Computed values

[DD-PBE0 on HSE06 geometries] GaAs, substitutional Ag impurity at the Ga site (Ag_Ga), charge -1, spin 1/2, about C1 symmetry, nucleus: As with 3 Ga at 2.42 to 2.44 Å and 1 Ag at 2.55 Å, with the most spin (remark: sensitive to the k-mesh; the isotropic part lacks core polarization): isotropic ⁷⁵As hyperfine coupling a = 105 MHz, axial ⁷⁵As hyperfine coupling b (A∥ = a + 2b) = 86.9 MHz
[r2SCAN on HSE06 geometries] bixbyite In2O3 [Ia-3], As on O's site, charge +2, spin 1/2, about C1 symmetry, nucleus: As with 1 O at 1.79 Å and 3 In at 2.43 to 2.76 Å, part of the defect and with the most spin (remark: this charge is never the stable one; the isotropic part lacks core polarization; in a test radical the isotropic part was over 25% off the all-electron value): isotropic ⁷⁵As hyperfine coupling a = 3.04 MHz, axial ⁷⁵As hyperfine coupling b (A∥ = a + 2b) = 218 MHz